PtCo in Pm-3m, no. 221 by WC => net magnetic moment 1.12 μB/atom; vs experimental value: PtCo (tetragonal, P4/mmm): saturation moment per atom = 1.18 μB (low temperature)